{"compound": "La₂CdSi", "space_group": "Fm-3m", "method": "r²SCAN", "resistivity at 300 K [μΩ cm]": 57.3}
{"compound": "Sc₄In₃N₇", "space_group": "R3m", "system": "-4.5% uniaxial strain along [0001]", "method": "BEEF-vdW", "volume [Å³ per atom]": 11.9}
{"compound": "AlVO₄", "space_group": "F-43m", "method": "LDA+U", "shear modulus (Hill average) [GPa]": 19.89, "Young's modulus (Hill average) [GPa]": 55.94, "elastic constant C11 [GPa]": 115.2, "elastic constant C12 [GPa]": 90.89, "elastic constant C44 [GPa]": 27.65}
{"compound": "Mg₃Zn₂Se₂Te₃", "space_group": "Imm2", "system": "on the lattice of Cd3Zn2Se2Te3", "method": "HSE12s", "calculated smallest direct gap [eV]": 2.513}
{"compound": "Cd2InGa3O8", "space_group": "R-3m", "method": "PET-OMAD-S (machine-learned potential)", "lowest optical phonon at the zone centre (negative if imaginary) [cm⁻¹]": 106.7, "mean lattice thermal conductivity at 300 K [W/(m K)]": 10.67, "lattice thermal conductivity across the c axis at 300 K [W/(m K)]": 8.831, "lattice thermal conductivity along the c axis at 300 K [W/(m K)]": 14.35, "mean lattice thermal conductivity at 300 K with a single isotope of each element [W/(m K)]": 10.80}
{"compound": "GaSeCl", "space_group": "P21/m", "method": "r2SCAN+D3(BJ)", "formation energy [eV per atom]": -1.00}
{"compound": "Ni₉InSb₂", "space_group": "P-3m1", "method": "PBEsol+SOC", "remark": "doubtful: it includes the strain energy of another functional's geometry", "energy of mixing from Ni3In and Ni3Sb in the Pm-3m structure [meV/atom]": -34.24}
{"compound": "Ru₄PtAl₅", "space_group": "P4/mmm", "system": "on the lattice of Co4PtAl5", "method": "HSE06", "lowest optical phonon at the zone centre (negative if imaginary) [cm⁻¹]": 84.22}
{"compound": "Sn2PbSi", "space_group": "I-42d", "system": "-1% uniaxial strain along [110]", "method": "GGA-PBEsol", "density of states within about 0.2 eV of the Fermi level [states/eV per atom]": 0.078, "energy relative to the unstrained cell [meV/atom]": 0.629, "uniaxial stress, positive in tension [GPa]": -0.628}
{"compound": "TaAlRu₃", "space_group": "Cmcm", "method": "PET-MAD-S 1.6 (machine-learned potential)", "bulk modulus [GPa]": 238}
{"compound": "CaBiSbF₈", "space_group": "Cm", "method": "PET-MAD-S 1.6+D3(BJ) (machine-learned potential)", "volume [Å³ per atom]": 14.9}
{"compound": "half-Heusler HfNiPb", "method": "GGA-PBEsol", "remark": "doubtful: the gap is so narrow that the bands may be inverted", "hole mass (harmonic mean over directions) [m_e]": 0.461}
{"compound": "ZrV2N", "space_group": "P4/nmm", "method": "r²SCAN", "formation energy [eV per atom]": -0.97}
{"compound": "Mo₂ZrS₃Te₃", "space_group": "P3m1", "system": "on the lattice of Hf2ZrS3Te3", "method": "HSE06", "calculated band gap [eV]": 0.00}
{"compound": "InGa₂AlN₂P₂", "space_group": "Pm", "method": "HSE06", "formation energy [eV per atom]": -0.30}
{"compound": "Sc3In3Sn2GeAl3", "space_group": "P-1", "method": "OFR2", "density of states within about 0.4 eV of the Fermi level [states/eV per atom]": 0.433}
{"compound": "PbTi₂SnO₆", "space_group": "R3m", "method": "HSE06", "volume [Å³ per atom]": 12.5}
{"compound": "InAl₃SbAs₃", "space_group": "P3m1", "system": "+3% biaxial strain in the (10-10) plane", "method": "r2SCAN+SOC", "calculated band gap [eV]": 0.36}
{"compound": "LiRuBi2O6", "space_group": "R3", "method": "HISS", "remark": "not the ground state; doubtful", "calculated band gap [eV]": 2.32}
{"compound": "CdMg₂SeTe₂", "space_group": "C222", "method": "GGA-PBEsol", "mean electron effective mass [electron masses]": 0.11}
{"compound": "In₄As₂NP", "space_group": "Cm", "system": "+2% uniaxial strain along [001]", "method": "HISS+SOC", "energy relative to the unstrained cell [meV/atom]": 2.932, "uniaxial stress, positive in tension [GPa]": 1.949}
{"compound": "KBeSb", "space_group": "P6₃/mmc", "method": "PET-OMAD-S+D3(BJ) (machine-learned potential)", "bulk modulus [GPa]": 43}
{"compound": "InAl₂P₂Sb", "space_group": "Cm", "system": "+2.4% uniaxial strain along [100]", "method": "HSE06", "calculated band gap [eV]": 1.59}
{"compound": "rhombohedral double perovskite Ba₂BiTaO₆", "system": "+2% biaxial strain in the (10-10) plane, other dimensions held", "method": "r²SCAN", "remark": "without LO-TO splitting", "highest zone-center phonon frequency [cm⁻¹]": 740}